With BEEF-vdW, on RPBE's structures, we obtain for the (10-10) surface plane of Li-Pt-Cu compound Li6Pt2Cu (P6/mmm) (slab: large) a BEEF-vdW adsorption energy of CO of -1.55 eV.
With BEEF-vdW, on RPBE's structures, we obtain for the (001) surface plane of tantalum molybdenum nitride (Ta3Mo3N4) (P4mm) a BEEF-vdW adsorption energy of CO of -0.83 eV.
Calculations on the (023) surface plane of platinum germanide (Pt5Ge) (C2/m) with BEEF-vdW, on RPBE's structures yield a BEEF-vdW adsorption energy of CO of -1.53 eV.
With BEEF-vdW, on RPBE's structures, we obtain for the (111) surface of Ta4Ni2C (Fd-3m) a BEEF-vdW adsorption energy of CO of -2.34 eV.
Calculations on the (110) surface plane of Ti-V compound TiV2 (I4/mmm) (slab: large) with BEEF-vdW, on RPBE's structures yield a BEEF-vdW adsorption energy of CO of -2.60 eV.
With BEEF-vdW, on RPBE's structures, we obtain for V2AlC MAX phase (0001) (slab: large) a BEEF-vdW adsorption energy of CO of -2.43 eV.
Calculations on Fe2P-type Pt2Ge (11-21) (P-62m) with BEEF-vdW, on RPBE's structures yield a BEEF-vdW adsorption energy of CO of -1.48 eV.
With BEEF-vdW, on RPBE's structures, we obtain for the (001) surface plane of strontium niobium oxide (Sr2Nb5O9) (P4/mmm) a BEEF-vdW adsorption energy of CO of -1.76 eV.